Simulation summary

Task: estimate the HSE result for a (100) slab of tetragonal LuAgTe₂ (space group #113) (3.4-Å-thick slab).
Answer: electron affinity χ 3.93 eV

Task: estimate the r2SCAN+D3(BJ) result for a (001) slab of orthorhombic MgB₂C₂ (space group #58) (8.3-Å-thick slab).
Answer: electron affinity χ 3.61 eV

Q: What does r2SCAN+SOC give for a (100) slab of tetragonal MgTl₂SiTe₄ (space group #121) (12.5-Å-thick slab)?
A: The electron affinity χ is 4.73 eV.

Q: What does LDA give for a (101) slab of tetragonal Mn₂GeSe₄ (space group #121) (10.1-Å-thick slab) (remark: not the ground state)?
A: The electron affinity χ is 5.17 eV.

Task: estimate the TM result for the (101) surface of Hg2SiTe4 (space group I-42m) (11.1 Å film).
Answer: electron affinity χ 3.95 eV

Q: What does HSE03 give for a (010) slab of wurtzite-stannite Ag₂ZnGeS₄ (13.9-Å-thick slab)?
A: The electron affinity χ is 3.87 eV.

Task: estimate the HSE result for a (100) slab of orthorhombic Li₄CuNCl₂ (space group #71) (7.2-Å-thick slab).
Answer: electron affinity χ 2.36 eV

Task: estimate the optB86b-vdW result for a freestanding sheet of trigonal Hf₂ZrS₃Se₃ (space group #157) (number of layers: 1).
Answer: electron affinity χ 5.18 eV

Q: What does r²SCAN give for a (100) slab of orthorhombic CsGaBr₄ (space group #62) (12.2-Å-thick slab)?
A: The electron affinity χ is 2.96 eV.

Q: What does HSE give for a freestanding sheet of Bi₂S₂Se?
A: The electron affinity χ is 5.22 eV.

Q: What does r²SCAN give for a (100) slab of monoclinic Na₃Tl₂Br₅ (space group #12) (12.6-Å-thick slab)?
A: The electron affinity χ is 2.66 eV.

Q: What does mTASK give for a (010) slab of monoclinic RbBr₂Cl (space group #8) (7.7-Å-thick slab)?
A: The electron affinity χ is 3.29 eV.

Q: What does r²SCAN give for the (11-20) surface of Ga2Al3PAs4 (space group R3m) (6.0 Å film)?
A: The electron affinity χ is 4.91 eV.

Q: What does GGA-PBEsol give for a (11-20) slab of B8 MgTe (12.5-Å-thick slab)?
A: The electron affinity χ is 4.37 eV.

Q: What does GGA-PBEsol give for a (001) slab of monoclinic ordered Zr₀.₅Ti₀.₅O₂ (space group #4) (10.2-Å-thick slab)?
A: The electron affinity χ is 1.48 eV.

Task: estimate the LDA+U result for a freestanding sheet of AuCoF₆.
Answer: electron affinity χ 7.57 eV

Q: What does TASK give for the (010) surface of InSb2Se (space group P-1) (14.0 Å film)?
A: The electron affinity χ is 3.52 eV.

Q: What does HLE16 give for a (010) slab of monoclinic Ga₃Al₃Sb₂PAs₃ (space group #8) (12.3-Å-thick slab)?
A: The electron affinity χ is 4.58 eV.

Q: What does WC give for a (101) slab of tetragonal Sr₄Zn (space group #87) (3.7-Å-thick slab)?
A: The electron affinity χ is 1.00 eV.

Task: estimate the HSE12+SOC result for a (101) slab of tetragonal ThNCl (space group #129) (10.5-Å-thick slab).
Answer: electron affinity χ 1.78 eV

Task: estimate the r²SCAN result for a (010) slab of monoclinic CuCdGaS₃ (space group #8) (3.8-Å-thick slab).
Answer: electron affinity χ 3.46 eV

Task: estimate the vdW-DF-cx result for a (100) slab of monoclinic ordered AlP₀.₄As₀.₆ (space group #5) (17.7-Å-thick slab).
Answer: electron affinity χ 4.60 eV

Task: estimate the HSE result for a (110) slab of tetragonal ordered In₀.₅Ga₀.₅As (space group #122) (10.4-Å-thick slab).
Answer: electron affinity χ 3.86 eV

Task: estimate the HISS result for a (11-20) slab of rhombohedral Sr₂AsCl (space group #166) (8.9-Å-thick slab).
Answer: electron affinity χ 2.27 eV

Task: estimate the HSE result for neutral V_Sc in a sheet of ScInS₃ (supercell size: 20 atoms) (remark: doubtful: the cell, or its vacuum, may be too small for this result).
Answer: electron affinity χ 5.24 eV

Q: What does HSE give for a (100) slab of tetragonal Na₂AgPO₄ (space group #121) (4.8-Å-thick slab)?
A: The electron affinity χ is 1.89 eV.

Q: What does r²SCAN give for the (10-10) surface of Na6OTe2 (space group P-3m1) (17.6 Å film)?
A: The electron affinity χ is 2.92 eV.

Task: estimate the HISS result for a sheet of CrS2 (space group R3m) (2 layers).
Answer: electron affinity χ 5.39 eV

Task: estimate the HSEsol result for a (100) slab of orthorhombic NaCoF₃ (space group #62) (11.2-Å-thick slab) (remark: not the ground state).
Answer: electron affinity χ 2.34 eV

Task: estimate the rVV10 result for a sheet of HfTeHI (space group R3m) (2 layers) (remark: doubtful).
Answer: electron affinity χ 2.74 eV

Task: estimate the GGA-PBEsol result for a (11-20) slab of trigonal RbHgBiBr₆ (space group #149) (14.6-Å-thick slab).
Answer: electron affinity χ 4.24 eV

Q: What does r²SCAN give for the (010) surface of AgMnBr3 (space group C2/m) (12.2 Å film)?
A: The electron affinity χ is 4.01 eV.